Simulation summary

Q: What does TASK on r²SCAN geometries give for SnO2 (P42/mnm) with Nb on 2.08% of the Sn sites (5.7×10²⁰ cm⁻³) (periodic array of neutral dopants, at the undoped r2SCAN lattice, no spin-orbit coupling) (remark: not checked against measurements; dopant states pin the Fermi level, so the carrier count is an estimate)?
A: The mean energy of the lowest Nb d level in the conduction band (above the valence band edge) is 3.39 eV, the bottom of the lowest Nb d level in the conduction band (above the valence band edge) is 3.37 eV, the top of the lowest Nb d level in the conduction band (above the valence band edge) is 3.39 eV, the filling of the lowest Nb d level in the conduction band is 9 % and the share on Nb of the lowest Nb d level in the conduction band is 70 %.